When Zr3Ge in P42/n, no. 86 is calculated with r2SCAN meta-GGA, the F_vib(50 K) is 28 meV per atom, the F_vib(100 K) is 25 meV per atom, the F_vib(200 K) is 5 meV per atom, the F_vib(298 K) is -26 meV per atom, the F_vib(600 K) is -163 meV per atom and the F_vib(1000 K) is -405 meV per atom.

When YPtAs in P63/mmc is calculated with r2SCAN meta-GGA, the electron–phonon mass-enhancement parameter λ is 0.32, the partial λ of the lowest three phonon branches relative to λ_tot is 27 %, the T_c is 0.00 K, the superconducting critical temperature T_c (anisotropic calculation) is 0.00 K, the electronic heat capacity coefficient renormalised by electron-phonon coupling is 2.2 mJ/(K² mol of formula units) and the DOS at E_F summed over both spin channels is 0.24 per eV per atom.